Simulation summary

- orthorhombic Al2AuCa [Cmcm], Pb replacing Al (Pb_Al), site fraction 1/16: r²SCAN density of states within about 0.4 eV of the Fermi level 0.279 states/eV per atom
- cubic BNbO4 [F-43m], (110)-oriented surface, 5.4 Å slab: GGA-PBEsol electron affinity 4.68 eV
- orthorhombic NiZrSi [Imm2], Nb replacing Zr (Nb_Zr) (site 1 of 2), site fraction 1/8: SevenNet-l3i5 (machine-learned potential) substitution energy 0.64 eV
- triclinic Al8Ga2V [P-1]: GGA-PBEsol lowest optical phonon at the zone centre (negative if imaginary) 90.22 cm⁻¹
- monoclinic TaSc10Ge5 [C2/m], small pair separation: mBEEF density of states within about 0.4 eV of the Fermi level 0.760 states/eV per atom
- LaBrI2, S substituting for Br in a sheet, 1 in 8: HSE lattice constant a 4.371 Å, lattice constant b 9.942 Å, height between the outermost atoms 4.188 Å, mean distance from the doped site to its 2 nearest neighbours 2.832 Å, change in area per atom -0.485 %
- monoclinic Sn5Rh3Y2 [P2_1]: r²SCAN density of states within about 0.4 eV of the Fermi level 0.404 states/eV per atom
- tetragonal Hg2AgBSe4 [I-4]: PET-OMat-S+D3(BJ) (machine-learned potential) energy of formation -0.09 eV/atom